First-principles data

According to r2SCAN+rVV10, initially clean Ge(100)-p(2×2) with buckled dimers after adsorption of 0.8 HF molecules per nm² (1.28 nm^2 surface supercell) (remark: from a provisional projection) has an avg. ICOHP (Ge–Ge back bonds, intact), before modification, surface Ge binding 1 added F of -4.59 eV and a mean ICOHP of remaining germanium–germanium back bonds after the modification at surface Ge attached to 1 added F of -5.07 eV.